| Crystal | System | Functional | Remark | Stable charge state at the a-Si3N4 VBM [e] | Equilibrium charge state at EF = EC in a-Si3N4 [e] |
|---|---|---|---|---|---|
| near-interface N DB (backed by 2 Si) in the SiO2/Si3N4 stack | 0.4 Å deep in a-Si3N4, measured from interface 1 | HISS | one site in one model; shallow levels aren't counted | 0.00 | -1 |